Calculated properties

Crystal	Symmetry	Functional	Remark	Magnetization M [Bohr magnetons per atom]
Sc2TaC3	P-3m1	r2SCAN meta-GGA	the magnetic order is undecided	0.04
SrB2O3F2	P321	r2SCAN meta-GGA	-	0.00
LaCdON	R-3m	r2SCAN meta-GGA	-	0.00
Mg2ZnO3	Immm	r2SCAN+rVV10	-	0.00
BaIr2GaAl	P4/nmm	r2SCAN+rVV10	-	0.00
Hf5Sn7O24	Pmmm	r2SCAN+rVV10	-	0.00
WO3	P31m	HSE06 hybrid DFT	-	0.00
Ba2NiIrO6	P3m1	r2SCAN+U	-	0.07
SrCa2Cd2As2Se2	R-3m	r2SCAN meta-GGA	-	0.00
LuZr2N	P-3m1	r2SCAN meta-GGA	-	0.00
Ti5Ru10Sn2Si3	C2/m	r2SCAN+rVV10	-	0.00
TlCu7Al6O14	R-3	r2SCAN meta-GGA	-	0.00
Sc3Cu11	Immm	r2SCAN meta-GGA	-	0.00
Sr2Ca3V3O13	P-3	r2SCAN+U	-	0.00
Li3TeF	Pm-3m	r2SCAN meta-GGA	-	0.00
K3Mo4O12	R-3	r2SCAN+U	the magnetic order is undecided	0.16